Task: estimate the PBEsol result for GaCl2 (Pnna) (+1.5% biaxial strain in the (001) plane).
Answer: longest Cl–neighbour distance in the first coordination sphere 2.194 Å and lattice strain perpendicular to the (001) planes -0.827 %